{"compound": "non-crystalline Si₃N₄ functionalized with NH₂ at 4.3 groups/nm² and NH at 4.3 groups/nm²", "system": "surface N atom (bonded to 3 Si; 3.6 Å below the adsorbate-free surface's top heavy atom) beside reacted MeSO3H (split into CH3O3S (on Si) and H (on N)), 0.86 nm⁻² coverage", "method": "PBEsol ΔSCF on r2SCAN+rVV10 geometries", "remark": "its lab check passed, but had no case like this; one small patch, and a learned potential made the glass; the surface is metastable, as it has a lower form; other products may be lower", "core-level N 1s binding energy (from the vacuum level of the adsorbate-free surface, calibrated to one measured line) [eV]": 401.30, "core-level N 1s binding-energy shift (relative to the substrate's own line) [eV]": 0.14}
{"compound": "SiO₂(101) (α-cristobalite, single SiOH: 4.9 nm⁻²)", "system": "N atom (in C6H15HfN2; bonded to 2 C and Hf; accepting an H bond from O) of the adsorbed product of the step O-Hf(NEtMe)3* → O-Hf(NEtMe)(NMeCHMe)* + HNEtMe (earlier: Hf(NEtMe)4 binds at O-H and loses NEtMe as HNEtMe), 0.61 nm⁻² coverage", "method": "r2SCAN ΔSCF on r2SCAN+rVV10 geometries", "remark": "its lab check passed, but had no case like this; the product may have lower forms", "core-level N 1s binding energy (from the vacuum level of the adsorbate-free surface, calibrated to one measured line) [eV]": 403.16}